Simulation summary

At the LAK + Boltzmann transport with a constant mean free path level, C15 Rh$_2$Lu (r2SCAN-optimized geometry) (remark: the same calculation in r2SCAN missed its lab check) shows a 1/(e·abs(mean R$_H$)) at 295 K of 4.01 ×10²² cm⁻³ and a Hall mobility per nm of mean free path at 295 K of 1.04 cm²/Vs. At the RPBE + harmonic transition-state theory on rescaled r2SCAN geometries and vibrations level, migration of the Cl interstitial in titanium disilicide (TiSi$_2$) (space group Fddd) (∥ [010], direction of lowest diffusivity, a ≤ b ≤ c, Cl resting on Si site with the host atom pushed out) (remark: not checked against measurements; most of the impurity would be trapped at vacancies, so a measured diffusivity would be lower) shows a log10 diffusivity (m²/s, T = 100 °C) of -25.9, a log10 diffusivity (m²/s, T = 400 °C) of -17.3, a log10 diffusivity (m²/s, T = 800 °C) of -13.3, an activation energy for diffusion from the Arrhenius slope at 400 °C of 1.42 eV and a log₁₀ of the diffusivity prefactor in m²/s at 400 °C of -6.7. At the binary-encounter-Bethe (BEB) theory on Hartree-Fock orbitals with an ωB97M-V threshold level, gaseous CH2NHMe (name: methylaminomethyl radical) shows a peak electron-impact total ionization cross section (TICS) of 8.03 Å². At the LDA level, aluminum-doped ZrO$_2$, antipolar orthorhombic phase (Pbca), 6.25% of cation sites doped, 1.56% of oxygen sites vacant as compensation (Zr$_{30}$Al$_2$O$_{63}$ SQS supercell, one configuration, matched to the polar phase's (111) plane at +3% biaxial strain, own lowest-energy orientation) (remark: not checked against measurements) shows a shortest lattice parameter of the pseudocubic cell of 5.054 Å, an intermediate edge length of the pseudocubic cell of 5.074 Å and a longest pseudocubic lattice constant of 5.251 Å. According to r²SCAN, a substitutional Na impurity at the Ga site in ordered Ga$_{0.125}$Al$_{0.875}$N (space group Cm) (ordered phase of the alloy) has a number of unpaired electrons per defect of charge -1 of 1 and a number of unpaired electrons per defect of charge -2 of 0.0. According to r2SCAN on r2SCAN+rVV10 geometries, a C atom (in C9H17HfN2; bonded to 3 H and N; one of 4 alike) of the adsorbed product of the step O-H* + HfCp(NMe2)3 → O-Hf(C5H5)(NMe2)2* + HNMe2 on α-cristobalite SiO2(101) with 4.9 single silanols per nm² (coverage 0.61 per nm²) (remark: the product may have lower forms) has a Bader charge on C in the ground state of 0.46 e, a Bader charge of C with the core hole (hole charge included) of -0.71 e, a Bader electron gain ΔN of the adsorbate in response to core ionization (overestimates the transferred charge) of 0.08 and a range (max − min) of C 1s shifts over like atoms in the initial-state approximation of 0.14 eV. At the ωB97M-V//ωB97X-D3(BJ) level, gaseous WO2Me2 (name: dimethyldioxotungsten) shows a W 5d contribution to the orbital occupied by the extra electron at the optimized anion geometry of 70 %, an O 2p contribution to the orbital occupied by the extra electron at the optimized anion geometry of 11 %, a H 1s contribution to the orbital occupied by the extra electron at the optimized anion geometry of 6 %, a W 6s contribution to the orbital occupied by the extra electron at the optimized anion geometry of 5 % and a r$_{rms}$ (added-electron orbital, anion at its optimized geometry) of 1.6 Å. According to HSE06 on r2SCAN geometries, the 48 Ga atoms in amorphous In-Ga mixed oxide with a molar In-to-Ga ratio of 1:2 (quenched sample no. 1, free of defects) (remark: such values missed their lab check; a learned potential made the glass) has an avg. ⁷¹Ga QCC magnitude (C_Q, all sites) of 17.9 MHz, a site-averaged magnitude of the ⁷¹Ga NMR quadrupolar coupling C_Q (18 sites with 4 O in the first coordination shell) of 16.6 MHz, a site-averaged magnitude of the ⁷¹Ga NMR quadrupolar coupling C_Q (27 sites with 5 O in the first coordination shell) of 18.0 MHz and a site-averaged magnitude of the ⁷¹Ga NMR quadrupolar coupling C_Q (3 sites with 6 O in the first coordination shell) of 24.0 MHz.